DFT results

LiRhSnTi in F-43m was studied in r2SCAN meta-GGA, where its bulk modulus B0 equals 139 GPa.
Within PET-OMat-S (machine-learned potential), IPSr2 in R-3m is found to have a bulk modulus B0 of 27 GPa.
Within PET-OMat-S (machine-learned potential), AgSi2Ti in P4/nmm is found to have a bulk modulus B0 of 118 GPa.
Al2Ni in Fm-3m (at the lattice parameters of NiSi2) was studied in DFT (PBEsol), where its bulk modulus B0 equals 202 GPa.
CuGa2Hf in Cmcm was studied in SevenNet-0 (machine-learned potential), where its bulk modulus B0 equals 120 GPa.
Within PET-OMat-S+D3(BJ) (machine-learned potential), CaMnF6 in R-3 is found to have a bulk modulus B0 of 19 GPa.
Ga2IrTi5 in I4/mmm was studied in HSE06 hybrid DFT, where its bulk modulus B0 equals 156 GPa.
BaCu2Ir in R-3m (at the lattice parameters of BaNiCu2) was studied in r2SCAN meta-GGA, where its bulk modulus B0 equals 97 GPa.
B4Co2Nb in Immm was studied in PET-OMat-S (machine-learned potential), where its bulk modulus B0 equals 285 GPa.
Within rVV10, Hf2S3Te in P3m1 is found to have a bulk modulus B0 of 36 GPa.
AuGaGeSe4 in I-4 was studied in vdW-DF-C09, where its bulk modulus B0 equals 43 GPa.
Al2CuRh3 in P3m1 was studied in DFT (PBEsol), where its bulk modulus B0 equals 195 GPa.
B2 RuTi was studied in DFT (PBEsol), where its bulk modulus B0 equals 235 GPa.
LaRuVSi2 in I-4m2 was studied in PET-OMat-S (machine-learned potential), where its bulk modulus B0 equals 116 GPa.
Within HSE06 hybrid DFT, TiRuCoAl in Pmmm is found to have a bulk modulus B0 of 222 GPa.
Within MACE-MPA-0 (machine-learned potential), CdO3Zr in R-3c is found to have a bulk modulus B0 of 159 GPa.